DFT results

CCHCHCCCH$_{2}$CC(ads) on Ir(211) | optB88-vdW//rev-vdW-DF2 (remark: the same calculation in rev-vdW-DF2 missed its lab check) | formation energy (against CH4(g) and H2(g)): 8.18 eV